According to r2SCAN+rVV10, the reaction C-H* + RuO4 → C-(RuO4·H)* on methylated a-SiO2 slab modeling SiOCH, bearing 2.8 Si-CH3 groups and 1.4 OH groups per nm² (A = 1.45 nm² per cell) (remark: this method missed its lab check on barriers; one patch of a glass that a learned potential made; the slab may have a lower form) has an energy of the transition state with respect to the separated reactants of 0.78 eV. According to HSE06-D3(BJ)//r2SCAN+rVV10, the reaction N-H* + MoO2Cl2 → N-MoO2Cl* + HCl at a full inhibitor layer of phenol (bound by phenol → C6H5O* + H*; 1.7 per nm²) on a-Si3N4 with an areal density of 4.3 per nm² for NH2 and 4.3 per nm² for NH (A = 1.16 nm² per cell) (remark: not checked against measurements; its edge-sharing tetrahedra may be unusually reactive; one patch of a glass that a learned potential made; the slab has a lower form) has an energy of the transition state with respect to the separated reactants of -0.30 eV, an E_a from the adsorbed state of 1.25 eV, a reaction energy with the products still adsorbed, referenced to the separated reactants of -0.64 eV and an energy of the separated products relative to the separated reactants of -0.18 eV. According to r2SCAN+rVV10, the reaction Ru(tmm)(CO)3 → Ru(tmm)(CO)2* + CO (Ru(tmm)(CO)3 = tricarbonyl(trimethylenemethane)ruthenium) at a full inhibitor layer of butylphosphonic acid (bound by BuPO3H2 + H* → PC4H10O3* + H2; 5.1 per nm²), less one molecule per cell, on Si(100)-(2×1):H with one H per dimer atom (A = 1.18 nm² per cell) (remark: not checked against measurements; from a constrained structure, not a true saddle) has an energy of the transition state with respect to the separated reactants of 5.53 eV, an E_a from the adsorbed state of 6.15 eV and a transition-state destabilization by the inhibitor (positive if raised), inhibited minus uninhibited surface at their respective best sites of 4.19 eV. At the r2SCAN+rVV10 level, the reaction InCp → In* + C5H5* (InCp = (cyclopentadienyl)indium) on clean (100) surface of TiN (A = 1.16 nm² per cell) (remark: this method missed its lab check on barriers; a lower path may exist) shows an energy of the transition state with respect to the separated reactants of -0.39 eV. According to optB88-vdW//r2SCAN+rVV10, the reaction [CH3S]* + Ru(tmm)(CO)3 → [CH3S]Ru(tmm)(CO)2* + CO (Ru(tmm)(CO)3 = tricarbonyl(trimethylenemethane)ruthenium) at a full inhibitor layer of methanethiol (bound by MeSH → CH3S* + ½ H2; 6.1 per nm²), less one molecule per cell, on bare Cu(111) (1.48 nm² cell) (remark: not checked against measurements; an unconfirmed saddle) has an energy of the transition state with respect to the separated reactants of 0.92 eV and an E_a from the adsorbed state of 1.85 eV. At the rev-vdW-DF2 on r2SCAN+rVV10 geometries level, the reaction Si-C + H2O → Si-OH + H-C of one molecule with one Si-C bond in hydrogenated amorphous SiCN with 39 atomic percent hydrogen (simulated as Si36N22C28H54) (at one 1.89 Å Si–C bond selected for a low-energy product, attacked Si coordinated by 1 H, 1 N and 2 C, leaving C by 1 H and 3 Si at 90°, 110° and 146° to that bond) (remark: barely checked against measurements; the glass is a bond-switching model; probably about 0.2 eV too low, to judge by coupled cluster on molecules) shows an energy of the activated complex relative to the free gas and the bare glass of 1.32 eV and an activation energy relative to the molecule's lowest-energy state next to the bond of 1.73 eV. At the rev-vdW-DF2//r2SCAN+rVV10 level, the reaction Ru(EtCp)2 → C14H17Ru* + H* (by C-H scission; Ru(EtCp)2 = bis(ethylcyclopentadienyl)ruthenium) at a full inhibitor layer of pentanenitrile (bound by BuCN → C5H8N* + ½ H2; 2.5 per nm²), less one molecule per cell, on bare Ru(0001) (1.57 nm² cell) (remark: not checked against measurements) shows an energy of the transition state with respect to the separated reactants of 0.16 eV, an E_a from the adsorbed state of 0.92 eV, a transition-state destabilization by the inhibitor (positive if raised), inhibited minus uninhibited surface at their respective best sites of 1.99 eV and a reaction energy with the products still adsorbed, referenced to the separated reactants of -0.68 eV. According to ωB97M-V//r2SCAN+rVV10, the reaction O-H* + Mo(MeCp)(CO)2(NO) → O-Mo(CO)2(NO)* + MeCpH (Mo(MeCp)(CO)2(NO) = dicarbonyl(methylcyclopentadienyl)(nitrosyl)molybdenum) at a full inhibitor layer of bis(dimethylamino)dimethylsilane (bound by SiMe2(NMe2)2 + H* → SiC4H12N* + C2H7N; 1.8 per nm²) on amorphous Al2O3 with 7.2 OH per nm² (1.11 nm² cell) (remark: not checked against measurements; an unconfirmed saddle; one patch of a glass that a learned potential made; the slab has a lower form) has an energy of the transition state with respect to the separated reactants of 1.81 eV, an E_a from the adsorbed state of 2.52 eV and a transition-state destabilization by the inhibitor (positive if raised), inhibited minus uninhibited surface at their respective best sites of 1.20 eV. According to rev-vdW-DF2//r2SCAN+rVV10, the reaction Ru(EtCp)2 → C14H17Ru* + H* (by C-H scission; Ru(EtCp)2 = bis(ethylcyclopentadienyl)ruthenium) at a full inhibitor layer of butylphosphonic acid (bound by BuPO3H2 → PC4H10O3* + ½ H2; 5.4 per nm²) on clean W(110) surface (A = 1.48 nm² per cell) (remark: not checked against measurements; a structure isn't fully relaxed; from a constrained structure, not a true saddle; the inhibitors move aside, over an unknown barrier) has an energy of the transition state with respect to the separated reactants of 6.05 eV, an E_a from the adsorbed state of 6.54 eV and a transition-state destabilization by the inhibitor (positive if raised), inhibited minus uninhibited surface at their respective best sites of 9.50 eV. According to r2SCAN+rVV10, the reaction Ge-O + H2O → Ge-OH + H-O of one molecule with one Ge-O bond in GeO2 with an amorphous structure (lowest value found among bonds of this type) (remark: barely checked against measurements; a learned potential made the glass; probably about 0.2 eV too low, to judge by coupled cluster on molecules) has an energy of the activated complex relative to the free gas and the bare glass of -0.13 eV. At the optB88-vdW//r2SCAN+rVV10 level, the reaction Mo(NtBu)2(NMe2)2 → Mo(NtBu)(NMe2)2* + NtBu* (Mo(NtBu)2(NMe2)2 = bis(tert-butylimido)bis(dimethylamido)molybdenum) at a full inhibitor layer of acetic acid (bound by AcOH → C2H3O* + O* + ½ H2; 3.9 per nm²), less one molecule per cell, on bare Mo(110) (1.54 nm² cell) (remark: not checked against measurements; from a constrained structure, not a true saddle; the inhibitors move aside, over an unknown barrier) shows an energy of the transition state with respect to the separated reactants of 0.46 eV, an E_a from the adsorbed state of 1.91 eV and a transition-state destabilization by the inhibitor (positive if raised), inhibited minus uninhibited surface at their respective best sites of 4.68 eV. At the rev-vdW-DF2//r2SCAN+rVV10 level, the reaction Ru(tmm)(CO)3 → Ru(tmm)(CO)2* + CO (Ru(tmm)(CO)3 = tricarbonyl(trimethylenemethane)ruthenium) at a full inhibitor layer of butanethiol (bound by BuSH + OH* → C4H9S* + H2O; 2.7 per nm²) on amorphous TiO2 with 4.1 OH per nm² (1.46 nm² cell) (remark: not checked against measurements; one patch of a glass that a learned potential made) shows an energy of the transition state with respect to the separated reactants of 1.44 eV, an E_a from the adsorbed state of 2.10 eV, a transition-state destabilization by the inhibitor (positive if raised), inhibited minus uninhibited surface at their respective best sites of 0.39 eV, a reaction energy with the products still adsorbed, referenced to the separated reactants of 1.13 eV and an energy of the separated products relative to the separated reactants of 1.14 eV. According to r2SCAN on r2SCAN+rVV10 geometries, the reaction Si-O + H2 → Si-H + H-O of one molecule with one Si-O bond in hydrogen-free silicon oxycarbide glass with 9 atomic percent carbon (simulated as Si42C10O64) (3-bond average, typical sites) (remark: barely checked against measurements; the glass is a bond-switching model; probably about 0.2 eV too low, to judge by coupled cluster on molecules; at some sites the attacked bond doesn't fully break) has an energy of the activated complex relative to the free gas and the bare glass of 2.58 eV and an activation energy relative to the molecule's lowest-energy state next to the bond of 2.40 eV. According to rev-vdW-DF2//r2SCAN+rVV10, the reaction O-H* + MoCl5 → O-MoCl4* + HCl at a full inhibitor layer of (dimethylamino)trimethylsilane (bound by SiMe3(NMe2) + H* → SiC3H9* + C2H7N; 3.9 per nm²) on amorphous Ta2O5 surface bearing 4.7 OH groups per nm² (A = 1.27 nm² per cell) (remark: not checked against measurements; a surface atom is drawn up, over an unknown barrier; from a constrained structure, not a true saddle; one patch of a glass that a learned potential made; the slab has a lower form) has an energy of the transition state with respect to the separated reactants of 3.71 eV, an E_a from the adsorbed state of 4.19 eV and a transition-state destabilization by the inhibitor (positive if raised), inhibited minus uninhibited surface at their respective best sites of 5.65 eV. At the r2SCAN+rVV10 level, the reaction O-H* + Ru(tmm)(CO)3 → O-Ru(CO)3(tmm·H)* (Ru(tmm)(CO)3 = tricarbonyl(trimethylenemethane)ruthenium) at a full inhibitor layer of butanethiol (bound by BuSH + OH* → C4H9S* + H2O; 5.2 per nm²), less one molecule per cell, on amorphous InGaZnO4 surface bearing 6.9 OH groups per nm² (A = 1.16 nm² per cell) (remark: not checked against measurements; a higher saddle may lie on the way; from a constrained structure, not a true saddle; one patch of a glass that a learned potential made; the slab has a lower form) shows an energy of the transition state with respect to the separated reactants of 2.51 eV, an E_a from the adsorbed state of 3.00 eV and a transition-state destabilization by the inhibitor (positive if raised), inhibited minus uninhibited surface at their respective best sites of 2.22 eV. According to HSE06-D3(BJ)//r2SCAN+rVV10, the reaction [C5H9O2]* + HfCp(NMe2)3 → NMe2* + [C5H9O2]Hf(C5H5)(NMe2)2* (HfCp(NMe2)3 = (cyclopentadienyl)tris(dimethylamido)hafnium) at a full inhibitor layer of pivalic acid (bound by tBuCOOH + OH* → C5H9O2* + H2O; 3.3 per nm²) on amorphous HfO2 surface bearing 6.7 OH groups per nm² (A = 1.19 nm² per cell) (remark: not checked against measurements; from a constrained structure, not a true saddle; one patch of a glass that a learned potential made) has an energy of the transition state with respect to the separated reactants of 2.24 eV and an E_a from the adsorbed state of 2.93 eV. At the r2SCAN+rVV10 level, the reaction Zn-O + H2O → Zn-OH + H-O of one molecule with one Zn-O bond in Zn2SiO4 with an amorphous structure (at one 2.09 Å bond picked for a low product, with the attacked Zn bonded to 4 O, and the leaving O to 1 Si and 2 Zn at angles of 97° and 137° to the bond) (remark: barely checked against measurements; a learned potential made the glass; probably about 0.2 eV too low, to judge by coupled cluster on molecules; the search is unsure in glasses with a metal; a higher saddle may lie on the way) shows an energy of the activated complex relative to the free gas and the bare glass of -0.39 eV and an activation energy relative to the molecule's lowest-energy state next to the bond of 0.72 eV. At the rev-vdW-DF2//r2SCAN+rVV10 level, the reaction B(CH3)3(g) → B(CH3)2* + CH3* (dissociative adsorption) at two neighbouring atoms of a step's edge (bare Si and bare Si) on H-covered 4H-SiC(000-1) with bilayer steps, apart from the reacting sites (A = 2.62 nm² per surface cell) (remark: r2SCAN+rVV10 missed its lab check on barriers; a spin crossing wasn't calculated; a structure isn't fully relaxed; its electronic state is in doubt) shows an E_TS − E(separated reactants) of -0.91 eV. According to r2SCAN+rVV10, the reaction Si-O + HBr → Si-Br + H-O of one molecule with one Si-O bond in organosilicate glass (SiCOH) with one methyl group to each Si (modelled as Si22C22O33H66) (lowest found in a search over such bonds) (remark: barely checked against measurements; the glass is a bond-switching model; probably about 0.2 eV too low, to judge by coupled cluster on molecules) has an energy of the activated complex relative to the free gas and the bare glass of 0.77 eV. According to HSE06-D3(BJ)//r2SCAN+rVV10, the reaction Ru(tmm)(CO)3 → Ru(tmm)(CO)2* + CO (Ru(tmm)(CO)3 = tricarbonyl(trimethylenemethane)ruthenium) at a full inhibitor layer of butylphosphonic acid (bound by BuPO3H2 + OH* → PC4H10O3* + H2O; 4.5 per nm²) on hydroxylated monoclinic ZrO2(-111), with 4.5 bridging OH per nm² (1.33 nm² cell) (remark: not checked against measurements; a surface atom is drawn up, over an unknown barrier; from a constrained structure, not a true saddle; the reference layer relaxed to a lower form) has an energy of the transition state with respect to the separated reactants of 7.78 eV, an E_a from the adsorbed state of 8.37 eV and a transition-state destabilization by the inhibitor (positive if raised), inhibited minus uninhibited surface at their respective best sites of 7.07 eV. According to r2SCAN on r2SCAN+rVV10 geometries, the reaction Si-N + HF → Si-F + H-N of one molecule with one Si-N bond in hydrogenated amorphous SiCN with 21 atomic percent hydrogen (simulated as Si46N32C26H28) (cleavage of one 1.77 Å bond selected for a low-lying TS, attacked Si coordinated to 1 H and 3 N, departing N to 3 Si at 113° and 116° relative to the cleaved bond) (remark: barely checked against measurements; the glass is a bond-switching model; this glass's gap and easiest reactions may be those of defects; probably about 0.2 eV too low, to judge by coupled cluster on molecules) has an energy of the activated complex relative to the free gas and the bare glass of -0.10 eV and an activation energy relative to the molecule's lowest-energy state next to the bond of 0.26 eV. At the optB88-vdW//r2SCAN+rVV10 level, the reaction [C4H9O3P]H* + Ru(EtCp)2 → [C4H9O3P]Ru(EtCp)* + EtCpH (Ru(EtCp)2 = bis(ethylcyclopentadienyl)ruthenium) at a full inhibitor layer of butylphosphonic acid (bound by BuPO3H2 + OH* → PC4H10O3* + H2O; 5.6 per nm²) on Cu2O(100) with 5.6 bridging OH/nm² (model of native copper oxide) (A = 1.43 nm² per cell) (remark: not checked against measurements; a surface atom is drawn up, over an unknown barrier; from a constrained structure, not a true saddle) shows an energy of the transition state with respect to the separated reactants of 7.75 eV.